Calculated properties

α-cristobalite SiO2(101) with 4.9 single silanols per nm², band of the O-H stretch of weakly hydrogen-bonded OH bonded to Si (3 modes per cell) at the reacting site after the step O-MoCl4* + BEt3 → O-MoEtCl3* + BEt2Cl (earlier: MoCl5 binds at O-H and loses Cl as HCl), 1.6 nm² cell
functional: DFT (PBEsol)
remark: such values missed their lab check in r2SCAN+rVV10; the product may have lower forms
intensity-weighted mean harmonic frequency: 3550 1/cm